Within r²SCAN, Ir self-diffusion along the Σ3 (112)[1-10] symmetric tilt grain boundary in fcc Ir (remark: this method missed its lab check) is found to have an Ir vacancy migration energy along [1-10] of 1.65 eV, an Ir vacancy migration energy along [11-1] of 1.24 eV, an activation energy for Ir self-interstitial migration along [1-10] of 0.97 eV and an activation energy for Ir self-interstitial migration along [11-1] of 0.97 eV.

Ir self-diffusion along the coincidence interface of Ir(111) with Ti(0001) (16:13 lattice match, 13.9° rotation, strains of 2.7% and 2.7% in Ti) was studied in r²SCAN (remark: this method missed its lab check; an idealized interface; metastable, as the host can rebuild around the defect; the interface's composition is only metastable; a lower structure of the clean boundary exists), where its Ir vacancy migration energy along [-101] equals 2.09 eV, its Ir vacancy migration energy along [1-21] equals 2.09 eV, its activation energy for Ir self-interstitial migration along [-101] equals 0.99 eV and its activation energy for Ir self-interstitial migration along [1-21] equals 0.99 eV.